| Crystal | Space group | Theory | DMC cohesive energy [eV per atom] | experiment |
|---|---|---|---|---|
| low quartz (SiO$_2$) | - | diffusion Monte Carlo on cohesion (with LDA's fixed nodes) | 6.52 | cohesive energy 446 kcal/mol (quartz, 298 K) |
| Ca3P14 | P21/c | diffusion Monte Carlo on cohesion (with LDA's fixed nodes) | 3.55 | - |
| Ca$_3$Si$_8$P$_{14}$ | P2$_1$/c | diffusion Monte Carlo on cohesion (with LDA's fixed nodes) | 4.05 | - |
| Ba$_3$Sc$_2$O$_5$Cl$_2$ | I4/mmm | diffusion Monte Carlo on cohesion (with LDA's fixed nodes) | 5.86 | - |